Simulation summary

| Formula | Space group | Case | Functional | Remark | Result | measured |
|---|---|---|---|---|---|---|
| indium tin selenide InSnSe3 | - | V_Sn^{×} center in a sheet, 30-atom supercell | HSE06 | doubtful: the run may have ended in a false, metastable or unconverged electronic or spin state | computed largest eigenvalue gap in the neighborhood of the Fermi level 1.502 eV; computed E_LUMO − E_HOMO 0.000 eV | - |
| lithium oxide | Pnma, No. 62 | Cr_Li center (3-fold site), 1 of 32 replaced | DD-r2SCANH | - | computed largest eigenvalue gap in the neighborhood of the Fermi level 5.349 eV; computed E_LUMO − E_HOMO 5.349 eV; M_tot per cell 5 μ_B; maximum local spin moment 3.856 μ_B | undoped Li2O (Fm-3m): band gap = 8.0 eV (single crystal) |